First-principles data

With r2SCAN+rVV10, we obtain for Bi5O5ICl4 (P4/ncc) a density of 7.15 g/cm³, an energy above competing phases of 26 meV/atom and a cohesive energy of 3.64 eV/atom. With rev-vdW-DF2, we obtain for Ge2SeS (Pmc2_1) a density of 4.78 g/cm³ and an energy above competing phases of 9 meV/atom. Calculations on CaLaZnNbN4 (I-4) with r2SCAN yield a density of 5.51 g/cm³, an energy above competing phases of 72 meV/atom and a cohesive energy of 5.25 eV/atom. Calculations on Cs2NiInO4 (Cmc2_1) with r2SCAN+U yield a density of 5.04 g/cm³ and an energy above competing phases of 68 meV/atom.